First-principles data

formula & symmetry & method & result \\
\hline
YAsO & Imm2, #44 & r2SCAN & states at the Fermi level per eV per atom of its element (Y 4d) 0.045; states at the Fermi level per eV per atom of its element (As 4s) 0.031; states at the Fermi level per eV per atom of its element (As 4p) 0.27; states at the Fermi level per eV per atom of its element (O 2p) 0.011 \\
Sc₈GeTe₄Se₃ & R-3m, #166 & r2SCAN & states at the Fermi level per eV per atom of its element (Sc 3d) 0.92; states at the Fermi level per eV per atom of its element (Ge 4s) 0.006; states at the Fermi level per eV per atom of its element (Ge 4p) 0.063; states at the Fermi level per eV per atom of its element (Te 5s) 0.004; states at the Fermi level per eV per atom of its element (Te 5p) 0.074; states at the Fermi level per eV per atom of its element (Se 4p) 0.037 \\
Y₂FePt₉ & P4/mmm, #123 & r2SCAN & states at the Fermi level per eV per atom of its element (Y 4d) 0.19; states at the Fermi level per eV per atom of its element (Fe 3d) 0.31; states at the Fermi level per eV per atom of its element (Pt 5d) 0.63 \\
VTeSe4 & P-1 & r²SCAN+rVV10 & states at the Fermi level per eV per atom of its element (V 3d) 0.27; states at the Fermi level per eV per atom of its element (Te 5s) 0.005; states at the Fermi level per eV per atom of its element (Te 5p) 0.41; states at the Fermi level per eV per atom of its element (Se 4p) 0.13 \\
ZrPdZn & P-62m, #189 & r2SCAN & states at the Fermi level per eV per atom of its element (Zr 4d) 1.06; states at the Fermi level per eV per atom of its element (Pd 4d) 0.15; states at the Fermi level per eV per atom of its element (Zn 3d) 0.010 \\
MgRu₂Al₁₀ & Cmcm, #63 & r2SCAN & states at the Fermi level per eV per atom of its element (Ru 4d) 0.32; states at the Fermi level per eV per atom of its element (Al 3p) 0.19 \\
Y₂Pd₃Ga₄Al & P-4m2, #115 & r2SCAN & states at the Fermi level per eV per atom of its element (Y 4d) 0.80; states at the Fermi level per eV per atom of its element (Pd 4d) 0.25; states at the Fermi level per eV per atom of its element (Ga 4s) 0.038; states at the Fermi level per eV per atom of its element (Ga 4p) 0.51; states at the Fermi level per eV per atom of its element (Al 3p) 0.23 \\
La3YCu2 & Pmc21 & r2SCAN & states at the Fermi level per eV per atom of its element (La 5d) 0.90; states at the Fermi level per eV per atom of its element (La 4f) 0.11; states at the Fermi level per eV per atom of its element (Y 4d) 0.91; states at the Fermi level per eV per atom of its element (Cu 3d) 0.090 \\
YMgB₁₄ & Imma, #74 & r2SCAN & states at the Fermi level per eV per atom of its element (Y 4d) 0.78; states at the Fermi level per eV per atom of its element (B 2p) 0.058 \\
Ti₃MoGa₂C₂ & P3m1, #156 & r2SCAN & states at the Fermi level per eV per atom of its element (Ti 3d) 0.41; states at the Fermi level per eV per atom of its element (Mo 4d) 0.36; states at the Fermi level per eV per atom of its element (Ga 4s) 0.008; states at the Fermi level per eV per atom of its element (Ga 4p) 0.12; states at the Fermi level per eV per atom of its element (C 2p) 0.026 \\
La2Pd3In5 & Cmc21 & r2SCAN & states at the Fermi level per eV per atom of its element (La 5d) 0.79; states at the Fermi level per eV per atom of its element (La 4f) 0.098; states at the Fermi level per eV per atom of its element (Pd 4d) 0.19; states at the Fermi level per eV per atom of its element (In 5s) 0.062; states at the Fermi level per eV per atom of its element (In 5p) 0.49 \\
Ba₅Ga₂Ge & I4/mcm, #140 & r2SCAN & states at the Fermi level per eV per atom of its element (Ba 5d) 0.42; states at the Fermi level per eV per atom of its element (Ga 4s) 0.018; states at the Fermi level per eV per atom of its element (Ga 4p) 0.50; states at the Fermi level per eV per atom of its element (Ge 4s) 0.008; states at the Fermi level per eV per atom of its element (Ge 4p) 0.16 \\
SrPd2P4 & Fddd & r2SCAN & states at the Fermi level per eV per atom of its element (Sr 4d) 0.15; states at the Fermi level per eV per atom of its element (Pd 4d) 0.36; states at the Fermi level per eV per atom of its element (P 3p) 0.32 \\
MgNi2In2 & P21/m & r2SCAN & states at the Fermi level per eV per atom of its element (Ni 3d) 0.71; states at the Fermi level per eV per atom of its element (In 5s) 0.064; states at the Fermi level per eV per atom of its element (In 5p) 0.45 \\
Mg₄NiGa₃ & Pmm2, #25 & r2SCAN & states at the Fermi level per eV per atom of its element (Ni 3d) 0.48; states at the Fermi level per eV per atom of its element (Ga 4s) 0.051; states at the Fermi level per eV per atom of its element (Ga 4p) 0.43 \\
Sc₂Au₄ZnSn & R-3m, #166 & r2SCAN & states at the Fermi level per eV per atom of its element (Sc 3d) 0.92; states at the Fermi level per eV per atom of its element (Au 5d) 0.077; states at the Fermi level per eV per atom of its element (Zn 3d) 0.007; states at the Fermi level per eV per atom of its element (Sn 5s) 0.019; states at the Fermi level per eV per atom of its element (Sn 5p) 0.28 \\